Within a mean-field microkinetic model on rev-vdW-DF2 (worse than guessing on published processes), W thermal ALD on W(110) with WCl5 as the precursor and N2H4 as the co-reactant (doses: 10 Pa for 2 s then 100 Pa for 10 s, with 5 s purges) (remark: this model missed its lab check; saturation is unsure, as dense layers rebuild the surface; no growth of W; that may be false, as this functional puts deposition too far uphill) is found to have a net W growth per cycle (400 °C) of 0.0083 atoms/nm².